Calculated properties

ωB97M-V/SMD//B3LYP-D4 with no outer waters predicts that the aqueous [Ir(C6H5N3)(H2O)5]³⁺ ion (octahedral, singlet, ligand bound by 1 ring N, protonated at ring N; ligand, in any protonation state: benzotriazole) has an IAO partial charge of Ir of 1.37 e, an intrinsic atomic orbital charge on the benzotriazole ligand of 0.35 e, a mean q_IAO per H₂O ligand of 0.26 e and an intrinsic atomic orbital (IAO) charge of the most positive hydrogen of 0.459 e.